Simulation summary

| Crystal | Theory | First-neighbor distance to Os at the foot of the step [Å] | Bader charge at the foot of the step [e] | Magnitude of the Hirshfeld spin moment at the step's foot [μB] |
|---|---|---|---|---|
| isolated Pt adatom at the A step of stepped Os(0001) (square microfacet) | r²SCAN+rVV10 | 2.61 | -0.40 | 0.00 |